{"compound": "Ni3Cu3Sn2", "space_group": "Pmm2", "system": "Ag substituting for Cu (site 2 of 2), 1 in 12", "method": "PBEsol", "substitutional energy [eV]": 0.5}
{"compound": "LiLaCdP2", "space_group": "Pmmm, No. 47", "system": "Ga_Cd defect, 25% Ga-doped", "method": "PBEsol", "DOS within ~0.4 eV of E_F [states/eV per atom]": 0.285}
{"compound": "LiRuGa2", "system": "(110) thin film, thickness of about 11 Å, with substitution of the outermost Ga by Ge", "method": "PBEsol", "DOS within ~0.2 eV of E_F [states/eV per atom]": 0.544}
{"compound": "AlGaAs2", "space_group": "P4/mmm", "system": "(110) surface, 13.4 Å film", "method": "PBE", "surface energy [J/m2]": 0.4}
{"compound": "Hf2Au", "space_group": "I4/mmm, No. 139", "system": "(110) surface plane, 11.3 Å thick", "method": "PBEsol", "DOS within ~0.2 eV of E_F [states/eV per atom]": 1.097}
{"compound": "CoCu", "space_group": "P63/mmc, No. 194", "method": "RPBE", "magnetic moment [μB/atom]": 0.8}
{"compound": "ordered AlAs0.75P0.25", "space_group": "P-43m, No. 215", "method": "PBE", "remark": "doubtful: it includes the strain energy of another functional's geometry", "ΔH_f [eV atom⁻¹]": -0.5}
{"compound": "graphite (C)", "space_group": "P63/mmc, No. 194", "system": "neutral O_i defect, 36-atom cell, chemical potentials of the pure elements", "method": "PBEsol", "remark": "doubtful: it includes the strain energy of another functional's geometry", "E_f [eV]": 2.3}